DFT results

PBEsol+SOC gives D019 Co₃Pt (spins parallel) a magnetic moment of 1.38 μB per atom. SevenNet-l3i5 (machine-learned potential) gives TiRu₄NiAl₂ (R-3m, No. 166) a volume of 13.6 Å³ per atom.